Computed values

Compound	Symmetry	Case	Theory	Remark	Lattice thermal conductivity κL at 300 K in the mass-only approximation for defect scattering [W/mK]
4H-SiC	P6_3mc, no. 186	In_C, 4H phase, 1×10²⁰ defects/cm³ on C h sites, +2 charge state, spin moment 3 μB each, excluding scattering by free carriers, isotropic average	r²SCAN + T-matrix and Boltzmann transport	this method missed its lab check on dopants that give free carriers; leaves out scattering by the defect's spin or reorientation	160